Calculated properties

| Crystal | Symmetry | Functional | Mean atomic volume [Å³/atom] |
|---|---|---|---|
| CsCuAl2Se4 | Ima2 | r2SCAN | 31.7 |
| Zr24SbO47 | P1 | r2SCAN | 12.0 |
| ordered Mg₀.₅Zn₀.₅Al₂O₄ | #166 | r2SCAN | 9.4 |
| Ti₉Sc₄C₁₁ | #12 | r2SCAN | 11.8 |
| W4Mo | I4/m | r2SCAN | 15.8 |
| TaKB₂O₆ | #36 | r2SCAN | 14.6 |
| CuPt₂Ni | #123 | r2SCAN | 13.3 |
| RhY₃C₄ | #12 | r2SCAN+rVV10 | 15.1 |